## Pt12SiGe3 in P-42m
PET-OMat-S (machine-learned potential) results
remark: doubtful: the cell and its end members may not have kept one structure
energy of mixing ΔE_mix (reference states: Pt3Ge and Pt3Si, both in space group I4/mcm): 1.764 meV atom⁻¹